First-principles data

crystal, space group, functional, result
Sr3FeTiO7, I4mm, r2SCAN+U, Fe 3d PDOS per atom integrated over occupied states 5.6; DOS-weighted average of E − EF over occupied Fe 3d states -6.27 eV; Ti 3d PDOS per atom integrated over occupied states 1.9; DOS-weighted average of E − EF over occupied Ti 3d states -3.99 eV; O 2p PDOS per atom integrated over occupied states 5.1; DOS-weighted average of E − EF over occupied O 2p states -2.79 eV
potassium cerium actinium oxide (K₂CeAcO₄), P2/m, r2SCAN+U, magnitude of the Ce spin magnetic moment with spin-orbit coupling 0.92 μB